Computed values

[DFT-HSE06] CsTlK2I4 [No. 10]: theoretical minimum vertical band gap = 4.324 eV
[rVV10] SnO (tin monoxide) [No. 31], shear strain of +2.25% between the [100] and [010] directions: strain energy Es = 0.117 meV/atom, shear component of the stress tensor = 0.091 GPa
[DFT (LDA)] Ti2Pt2InSb [No. 122] (remark: doubtful): CBM effective mass = 0.65 m_e
[DFT-PBEsol] MgCa2F6 [No. 162], uniaxial strain ∥ [0001]: +1.5%: static dielectric constant = 7